With r2SCAN, we obtain for Ru3Sc2Si4 [C2/c, No. 15] (remark: metallic, and in good metals electrons carry most of the heat) a Pugh's ratio B/G of 1.78, a longitudinal sound velocity v_L of 7.09 km/s, a shear sound velocity of 4.02 km/s, a mean sound velocity v_m of 4.46 km/s, a Debye temperature of 543 K and a κ_L,min of 1.4 W m-1 K-1. Calculations on C22H30N4O12Zn3 [P-1, No. 2] with r2SCAN+rVV10 yield an average Bader charge of N of -1.32 e, an average Bader charge of H of 0.08 e, an average Bader charge of Zn of 1.38 e, an average Bader charge of C of 0.64 e and an average Bader charge of O of -1.27 e. Calculations on PdAu2 [R-3m] with r2SCAN yield an interband part of Im ε(ω) at a photon energy of 3 eV of 9.6 and an interband part of Im ε(ω) at a photon energy of 5 eV of 4.6. With r2SCAN, we obtain for KNdS2O8 [P2_1/c, No. 14] an occupation n_3p per K atom of 6.0, a centroid of the occupied K 3p PDOS (E_VBM = 0) of -10.51 eV, an occupation n_5d per Nd atom of 1.1, a centroid of the occupied Nd 5d PDOS (E_VBM = 0) of -3.92 eV, an occupation n_3p per S atom of 1.2 and a centroid of the occupied S 3p PDOS (E_VBM = 0) of -6.04 eV. Calculations on AgBa2TeO6 [I4/m, No. 87] with r2SCAN yield an occupation n_5p per Te atom of 1.2, a centroid of the occupied Te 5p PDOS (E_VBM = 0) of -5.38 eV, an occupation n_2p per O atom of 5.2 and a centroid of the occupied O 2p PDOS (E_VBM = 0) of -2.25 eV. With r2SCAN shifted to the HSE06 gap, we obtain for ReBa2TlN4 [P2_1/m, No. 11] a direct absorption onset at α = 1 μm⁻¹ of 3.13 eV, a calculated optical absorption onset relative to E_g of 0.39 eV, a direct absorption onset at α = 10 μm⁻¹ of 3.18 eV, a direct absorption coefficient at 589 nm of 0.00 per μm and an ideal solar cell efficiency η (thickness L = 0.5 μm, direct absorption) of 2.7 %. Calculations on SrY4Rh5 [P4/mmm] with r2SCAN yield a volume-normalized absorption cross section of a small nanosphere in water (400–700 nm) of 25 μm²/μm³ and a volume-normalized absorption cross section of a small nanosphere in water (700–1350 nm) of 6.4 μm²/μm³. Calculations on Mn3CaCl8 [R-3m, No. 166] with r2SCAN+U+rVV10 yield an occupation n_3d per Mn atom of 5.2, a centroid of the occupied Mn 3d PDOS (E_VBM = 0) of -2.75 eV, an occupation n_3p per Cl atom of 5.7 and a centroid of the occupied Cl 3p PDOS (E_VBM = 0) of -2.36 eV. Calculations on CuPd4Fe3 [P4/mmm, No. 123] with r2SCAN + spin-orbit coupling yield a spin part of the magnetisation of 1.16 T. Calculations on Sn2SiS4 [P2_1/m, No. 11] with HSE06 yield a calculated VBM–CBM gap of 1.97 eV. Measurements on Sn2SiS4 (monoclinic, P21/c) find a band gap of 2.0 eV. Calculations on In6TiHf5 [Immm, No. 71] with r2SCAN yield a Ti spin moment magnitude (with SOC) of 0.76 μB. Calculations on InBiAg2S4 [Pmn2_1, No. 31] with r2SCAN+rVV10 yield an occupation n_4d per Ag atom of 9.8, a centroid of the occupied Ag 4d PDOS (E_VBM = 0) of -2.92 eV, an occupation n_6s per Bi atom of 1.9, a centroid of the occupied Bi 6s PDOS (E_VBM = 0) of -10.45 eV, an occupation n_6p per Bi atom of 2.2 and an occupation n_5s per In atom of 0.9. With r2SCAN, we obtain for TaRb2Po3O12 [R-3m, No. 166] a reflectance at 450 nm of 19 %, a reflectance at 550 nm of 15 %, a reflectance at 633 nm of 17 % and a reflectance at 650 nm of 16 %. Calculations on Ga5Pd4Y2 [Fmmm, No. 69] with r2SCAN yield a resistivity–mean free path product along the worst axis of 24.9 ×10⁻¹⁶ Ω m². With r2SCAN, we obtain for Ga4Pt4Ca3 [I-43m, No. 217] an interband part of Im ε(ω) at a photon energy of 3 eV of 8.3 and an interband part of Im ε(ω) at a photon energy of 5 eV of 6.0. Calculations on InNi6Cr [P4/mmm, No. 123] with r2SCAN yield an occupation n_5p per In atom of 2.5 and a centroid of the occupied In 5p PDOS (E_F = 0) of -4.14 eV.